Calculated properties

At the r2SCAN+rVV10 level, SnS2 (#164) (1T, tension along [0001], other stresses relaxed) shows a gap between the layers (at 9.4% tensile strain) of 3.569 Å, a gap between the layers (at 10% tensile strain) of 3.606 Å, a gap between the layers (at 11.2% tensile strain) of 3.679 Å, a gap between the layers (at 12.5% tensile strain) of 3.754 Å, a gap between the layers (at 15% tensile strain) of 3.904 Å and a gap between the layers (at 17.5% tensile strain) of 4.054 Å.